Relaxed structures from a DFT study of Pt(MeCp)Me3 adsorbed on amorphous HfO2 with 6.7 F per nm²

They can include metastable forms and reference structures, such as a clean host or a free molecule. Learned potentials proposed many of the starting structures, and made any amorphous part.

A slab (C9F8H22Hf28O55Pt), relaxed in r2SCAN+rVV10 with the first 49 atoms held:
123
Lattice="11.0452 0 0 -0.3012 10.8186 0 0 0 34" pbc="T T F"
H 3.936 6.808 5
O 4.146 7.473 5.655
H 0.503 1.544 6.021
H 2.618 3.776 6.006
O 1.034 0.885 6.479
O 1.971 3.436 6.627
H 6.892 8.544 6.691
O 1.544 9.102 6.869
O 9.528 8.735 7.066
Hf 3.057 7.979 7.209
H 4.377 10.627 7.22
O 2.018 6.307 7.3
O 4.565 9.685 7.311
O 6.901 8.257 7.61
Hf -0.088 9.996 7.559
O 10.165 4.413 7.75
Hf 2.333 1.742 7.914
O 4.261 1.958 7.916
Hf 1.026 4.792 7.981
H 6.879 6.044 7.958
O 9.872 0.572 8.287
O 6.962 5.309 8.578
O 7.571 2.533 8.751
Hf 8.725 8.243 8.782
O 1.72 0.124 8.932
Hf 5.617 9.168 9.042
O 1.548 3.061 9.13
Hf 8.717 4.309 9.109
O 3.958 7.954 9.117
Hf 5.618 2.347 9.356
O 9.403 6.454 9.389
O 10.53 9.066 9.431
O 5.564 0.263 9.567
Hf 8.797 1.012 9.78
O 7.66 9.826 9.836
O 0.983 5.385 9.872
O 5.046 4.194 9.951
O 6.887 7.56 9.973
O 9.74 2.813 10.215
Hf 6.206 5.764 10.69
O 1.466 8.172 10.661
Hf 0.733 10.249 10.7
Hf -0.152 6.857 10.828
Hf 0.517 3.438 10.92
O 7.726 4.499 10.956
O 4.279 2.079 11.061
O 6.846 1.814 11.203
Hf 3.387 7.977 11.179
O 5.192 9.052 11.168
O 9.954 0.184 11.257
O 0.982 1.495 11.354
O 4.177 6.144 11.358
O 10.299 5.042 11.615
O 2.766 10.186 11.582
Hf 5.18 0.326 11.653
Hf 4.034 3.959 11.815
O 9.396 8.113 11.818
Hf 7.38 8.715 11.761
O 2.05 4.099 12.191
O 6.84 6.846 12.389
Hf 7.387 3.192 12.599
O 6.704 10.46 12.576
O 5.772 4.406 12.655
O 0.41 9.881 12.728
O 0.395 6.852 12.937
Hf 10.734 1.056 12.991
O -0.037 3.139 13.234
O 2.977 8.083 13.236
O 8.801 1.791 13.308
O 4.425 0.131 13.537
O 3.793 2.732 13.543
Hf 10.299 5.111 13.603
O 8.303 4.745 13.722
Hf 2.222 10.1 13.74
Hf 10.113 8.59 13.763
O 7.87 8.628 13.936
O 1.531 1.166 14.031
O 6.408 1.941 13.991
Hf 1.912 3.288 14.125
Hf 7.8 0.307 14.238
Hf 7.486 6.592 14.238
O 9.504 10.497 14.31
O 3.326 5.159 14.386
Hf 1.909 6.85 14.403
O 9.487 6.794 14.641
O 0.869 5.027 14.835
F 5.484 7.114 14.797
Hf 4.623 1.59 14.915
O 0.951 8.6 14.869
F 3.336 -0.001 15.638
F 6.281 0.177 15.688
F 5.214 3.5 15.818
Hf 4.636 5.487 15.787
F 2.873 2.62 15.877
F 6.786 5.526 15.915
F 3.172 7.043 16.061
H 7.399 2.972 16.314
H 9.518 4.593 16.328
H 0.057 10.467 16.382
C 8.419 2.662 16.479
C 9.542 3.521 16.468
C 8.881 1.33 16.769
C 10.706 2.73 16.766
H 0.67 3.098 16.888
H 8.257 0.47 16.986
C 10.308 1.386 16.952
C 0.161 0.245 17.276
H 1.122 0.598 17.648
F 4.226 5.267 17.628
H 10.459 10.404 18.023
Pt 9.255 2.718 18.639
H 6.969 3.9 19.075
H 0.005 4.376 19.528
H 9.453 5.175 19.506
H 6.874 2.186 19.567
C 7.481 3.092 19.601
C 9.992 4.264 19.767
H 9.32 0.528 20.042
C 9.723 1.524 20.239
H 10.81 1.469 20.327
H 7.638 3.381 20.639
H 9.881 4.074 20.833
H 9.305 1.897 21.173

A slab (C9F8H22Hf28O55Pt), relaxed in r2SCAN+rVV10 with the first 49 atoms held:
123
Lattice="11.0452 0 0 -0.3012 10.8186 0 0 0 34" pbc="T T F"
H 3.936 6.808 5
O 4.146 7.473 5.655
H 0.503 1.544 6.021
H 2.618 3.776 6.006
O 1.034 0.885 6.479
O 1.971 3.436 6.627
H 6.892 8.544 6.691
O 1.544 9.102 6.869
O 9.528 8.735 7.066
Hf 3.057 7.979 7.209
H 4.377 10.627 7.22
O 2.018 6.307 7.3
O 4.565 9.685 7.311
O 6.901 8.257 7.61
Hf -0.088 9.996 7.559
O 10.165 4.413 7.75
Hf 2.333 1.742 7.914
O 4.261 1.958 7.916
Hf 1.026 4.792 7.981
H 6.879 6.044 7.958
O 9.872 0.572 8.287
O 6.962 5.309 8.578
O 7.571 2.533 8.751
Hf 8.725 8.243 8.782
O 1.72 0.124 8.932
Hf 5.617 9.168 9.042
O 1.548 3.061 9.13
Hf 8.717 4.309 9.109
O 3.958 7.954 9.117
Hf 5.618 2.347 9.356
O 9.403 6.454 9.389
O 10.53 9.066 9.431
O 5.564 0.263 9.567
Hf 8.797 1.012 9.78
O 7.66 9.826 9.836
O 0.983 5.385 9.872
O 5.046 4.194 9.951
O 6.887 7.56 9.973
O 9.74 2.813 10.215
Hf 6.206 5.764 10.69
O 1.466 8.172 10.661
Hf 0.733 10.249 10.7
Hf -0.152 6.857 10.828
Hf 0.517 3.438 10.92
O 7.726 4.499 10.956
O 4.279 2.079 11.061
O 6.846 1.814 11.203
Hf 3.387 7.977 11.179
O 5.192 9.052 11.168
O 9.941 0.185 11.265
O 0.975 1.491 11.347
O 4.182 6.145 11.364
Hf 5.179 0.326 11.648
O 10.293 5.047 11.608
O 2.764 10.184 11.571
Hf 4.035 3.957 11.819
O 9.394 8.119 11.82
Hf 7.38 8.713 11.758
O 2.051 4.098 12.193
O 6.857 6.839 12.391
Hf 7.391 3.185 12.608
O 6.698 10.458 12.567
O 5.778 4.4 12.659
O 0.407 9.883 12.725
O 0.398 6.861 12.931
Hf 10.725 1.058 12.988
O -0.041 3.143 13.219
O 2.978 8.09 13.234
O 8.795 1.78 13.339
O 4.408 0.152 13.52
O 3.792 2.741 13.547
Hf 10.304 5.123 13.593
Hf 2.223 10.107 13.726
O 8.316 4.727 13.755
Hf 10.114 8.601 13.762
O 7.862 8.642 13.945
O 1.534 1.167 14.016
O 6.42 1.936 14.013
Hf 1.911 3.291 14.134
Hf 7.782 0.268 14.247
Hf 7.489 6.59 14.246
O 9.513 10.502 14.327
O 3.321 5.16 14.394
Hf 1.912 6.854 14.401
O 9.487 6.806 14.63
O 0.866 5.04 14.822
F 5.476 7.105 14.778
Hf 4.629 1.59 14.916
O 0.948 8.603 14.873
F 6.189 0.096 15.616
F 3.024 10.807 15.631
H 0.209 2.221 15.757
F 5.215 3.506 15.817
Hf 4.638 5.484 15.79
F 2.886 2.603 15.882
F 6.784 5.55 15.929
H 8.459 1.726 16.096
F 3.171 7.051 16.061
H 9.876 3.288 16.169
C 10.758 2.775 16.562
H 8.329 10.78 16.557
H 0.849 10.118 16.74
C 8.553 0.997 16.918
H 0.391 3.51 16.996
H 9.537 8.732 16.957
H 7.66 1.079 17.536
F 4.211 5.273 17.631
C 0.509 10.482 17.697
Pt 10.283 1.351 17.967
C 9.632 8.781 18.044
H 2.208 1.351 18.136
H 8.544 3.367 18.131
H 10.089 7.841 18.364
C 1.386 0.73 18.457
H 8.634 8.836 18.481
C 10.479 9.935 18.454
C 9.214 2.891 18.847
H 9.912 3.635 19.231
C 0.666 0.849 19.673
H 8.623 2.483 19.669
C 10.374 10.673 19.672
H 0.858 1.563 20.459
H 9.667 10.485 20.465

A slab (C9F8H22Hf28O55Pt), relaxed in r2SCAN+rVV10 with the first 49 atoms held:
123
Lattice="11.0452 0 0 -0.3012 10.8186 0 0 0 34" pbc="T T F"
H 3.936 6.808 5
O 4.146 7.473 5.655
H 0.503 1.544 6.021
H 2.618 3.776 6.006
O 1.034 0.885 6.479
O 1.971 3.436 6.627
H 6.892 8.544 6.691
O 1.544 9.102 6.869
O 9.528 8.735 7.066
Hf 3.057 7.979 7.209
H 4.377 10.627 7.22
O 2.018 6.307 7.3
O 4.565 9.685 7.311
O 6.901 8.257 7.61
Hf -0.088 9.996 7.559
O 10.165 4.413 7.75
Hf 2.333 1.742 7.914
O 4.261 1.958 7.916
Hf 1.026 4.792 7.981
H 6.879 6.044 7.958
O 9.872 0.572 8.287
O 6.962 5.309 8.578
O 7.571 2.533 8.751
Hf 8.725 8.243 8.782
O 1.72 0.124 8.932
Hf 5.617 9.168 9.042
O 1.548 3.061 9.13
Hf 8.717 4.309 9.109
O 3.958 7.954 9.117
Hf 5.618 2.347 9.356
O 9.403 6.454 9.389
O 10.53 9.066 9.431
O 5.564 0.263 9.567
Hf 8.797 1.012 9.78
O 7.66 9.826 9.836
O 0.983 5.385 9.872
O 5.046 4.194 9.951
O 6.887 7.56 9.973
O 9.74 2.813 10.215
Hf 6.206 5.764 10.69
O 1.466 8.172 10.661
Hf 0.733 10.249 10.7
Hf -0.152 6.857 10.828
Hf 0.517 3.438 10.92
O 7.726 4.499 10.956
O 4.279 2.079 11.061
O 6.846 1.814 11.203
Hf 3.387 7.977 11.179
O 5.192 9.052 11.168
O 9.954 0.184 11.257
O 0.982 1.495 11.354
O 4.177 6.144 11.358
O 10.299 5.042 11.615
O 2.767 10.186 11.582
Hf 5.18 0.326 11.653
Hf 4.034 3.959 11.814
O 9.396 8.113 11.818
Hf 7.38 8.715 11.761
O 2.05 4.099 12.191
O 6.84 6.846 12.389
Hf 7.387 3.192 12.598
O 6.704 10.46 12.576
O 5.772 4.406 12.655
O 0.41 9.881 12.728
O 0.394 6.852 12.937
Hf 10.734 1.056 12.991
O -0.037 3.139 13.234
O 2.977 8.084 13.236
O 8.801 1.791 13.308
O 4.425 0.131 13.537
O 3.793 2.732 13.543
Hf 10.299 5.111 13.602
O 8.303 4.745 13.721
Hf 2.221 10.1 13.74
Hf 10.113 8.59 13.763
O 7.87 8.628 13.936
O 1.531 1.166 14.031
O 6.408 1.941 13.991
Hf 1.912 3.288 14.124
Hf 7.8 0.306 14.238
Hf 7.486 6.593 14.238
O 9.504 10.497 14.31
O 3.326 5.159 14.386
Hf 1.909 6.85 14.403
O 9.487 6.794 14.641
O 0.869 5.027 14.834
F 5.484 7.114 14.797
Hf 4.623 1.59 14.915
O 0.95 8.6 14.869
F 3.336 -0.001 15.638
F 6.281 0.177 15.688
F 5.215 3.5 15.818
Hf 4.636 5.487 15.787
F 2.874 2.621 15.876
F 6.786 5.527 15.915
F 3.172 7.043 16.061
H 7.402 2.976 16.312
H 9.526 4.59 16.313
H 0.042 10.453 16.393
C 8.421 2.663 16.476
C 9.547 3.518 16.458
C 8.877 1.332 16.773
C 10.708 2.724 16.759
H 0.674 3.089 16.878
H 8.251 0.475 16.995
C 10.306 1.382 16.954
C 0.154 0.24 17.283
H 1.12 0.592 17.646
F 4.226 5.267 17.627
H 10.454 10.409 18.039
Pt 9.262 2.732 18.634
H 6.996 3.953 19.065
H 0.04 4.365 19.513
H 9.504 5.195 19.473
H 6.873 2.244 19.566
C 7.495 3.14 19.595
C 10.024 4.277 19.748
H 9.286 0.557 20.06
C 9.715 1.544 20.243
H 10.8 1.465 20.323
H 7.658 3.431 20.631
H 9.904 4.101 20.816
H 9.312 1.937 21.176

A slab (C9F8H22Hf28O55Pt), relaxed in r2SCAN+rVV10 with the first 49 atoms held:
123
Lattice="11.0452 0 0 -0.3012 10.8186 0 0 0 34" pbc="T T F"
H 3.936 6.808 5
O 4.146 7.473 5.655
H 0.503 1.544 6.021
H 2.618 3.776 6.006
O 1.034 0.885 6.479
O 1.971 3.436 6.627
H 6.892 8.544 6.691
O 1.544 9.102 6.869
O 9.528 8.735 7.066
Hf 3.057 7.979 7.209
H 4.377 10.627 7.22
O 2.018 6.307 7.3
O 4.565 9.685 7.311
O 6.901 8.257 7.61
Hf -0.088 9.996 7.559
O 10.165 4.413 7.75
Hf 2.333 1.742 7.914
O 4.261 1.958 7.916
Hf 1.026 4.792 7.981
H 6.879 6.044 7.958
O 9.872 0.572 8.287
O 6.962 5.309 8.578
O 7.571 2.533 8.751
Hf 8.725 8.243 8.782
O 1.72 0.124 8.932
Hf 5.617 9.168 9.042
O 1.548 3.061 9.13
Hf 8.717 4.309 9.109
O 3.958 7.954 9.117
Hf 5.618 2.347 9.356
O 9.403 6.454 9.389
O 10.53 9.066 9.431
O 5.564 0.263 9.567
Hf 8.797 1.012 9.78
O 7.66 9.826 9.836
O 0.983 5.385 9.872
O 5.046 4.194 9.951
O 6.887 7.56 9.973
O 9.74 2.813 10.215
Hf 6.206 5.764 10.69
O 1.466 8.172 10.661
Hf 0.733 10.249 10.7
Hf -0.152 6.857 10.828
Hf 0.517 3.438 10.92
O 7.726 4.499 10.956
O 4.279 2.079 11.061
O 6.846 1.814 11.203
Hf 3.387 7.977 11.179
O 5.192 9.052 11.168
O 9.953 0.184 11.257
O 0.982 1.495 11.354
O 4.177 6.144 11.358
O 10.298 5.042 11.614
O 2.766 10.186 11.582
Hf 5.18 0.326 11.653
Hf 4.034 3.959 11.815
O 9.396 8.113 11.818
Hf 7.38 8.715 11.761
O 2.05 4.099 12.191
O 6.84 6.846 12.389
Hf 7.387 3.191 12.599
O 6.704 10.46 12.576
O 5.772 4.406 12.655
O 0.41 9.881 12.728
O 0.395 6.852 12.937
Hf 10.733 1.056 12.991
O -0.037 3.139 13.233
O 2.977 8.083 13.236
O 8.801 1.792 13.31
O 4.425 0.131 13.537
O 3.792 2.732 13.543
Hf 10.299 5.112 13.602
O 8.304 4.745 13.721
Hf 2.221 10.099 13.739
Hf 10.113 8.59 13.763
O 7.87 8.627 13.936
O 1.53 1.166 14.03
O 6.407 1.94 13.99
Hf 1.912 3.288 14.124
Hf 7.8 0.307 14.239
Hf 7.486 6.592 14.238
O 9.504 10.497 14.309
O 3.325 5.159 14.386
Hf 1.908 6.85 14.403
O 9.487 6.794 14.641
O 0.868 5.027 14.835
F 5.484 7.114 14.797
Hf 4.623 1.589 14.915
O 0.95 8.6 14.869
F 3.035 10.817 15.638
F 6.281 0.178 15.69
F 5.213 3.499 15.818
Hf 4.636 5.487 15.787
F 2.873 2.62 15.876
F 6.786 5.525 15.914
F 3.172 7.043 16.061
H 7.39 2.953 16.333
H 9.5 4.583 16.322
H 0.058 10.462 16.377
C 8.413 2.648 16.489
C 9.532 3.512 16.465
C 8.884 1.319 16.779
C 10.702 2.727 16.754
C 10.313 1.381 16.948
H 0.665 3.101 16.867
H 8.266 0.456 17
C 0.174 0.247 17.268
H 1.14 0.607 17.62
F 4.226 5.267 17.628
H 10.488 10.412 18.028
Pt 9.274 2.717 18.641
H 6.971 3.851 19.113
H -0.002 4.434 19.467
H 9.421 5.184 19.49
H 6.926 2.14 19.623
C 7.513 3.061 19.635
C 9.997 4.292 19.739
H 9.39 0.546 20.07
C 9.794 1.546 20.243
H 10.883 1.498 20.3
H 7.684 3.363 20.667
H 9.924 4.104 20.809
H 9.4 1.928 21.183
